Crystal; Case; Method; Remark; Interplanar spacing of cation planes 7 and 8, indexed from the surface the polarization points toward [Å]; Interplanar spacing of cation planes 8 and 9, indexed from the surface the polarization points toward [Å]; Interplanar spacing of cation planes 9 and 10, indexed from the surface the polarization points toward [Å]
isolated slab with 10 metal-atom layers built from bulk ferroelectric Pca21 Hf₀.₅Zr₀.₅O₂ in the (111) orientation; P ∥ c, alternating Hf/Zr planes, 1 × (OH⁻ on the P+ face, H⁺ on the P− face) adsorbed per 45 Å²; r2SCAN+rVV10; not checked against measurements; 2.948; 2.953; 2.937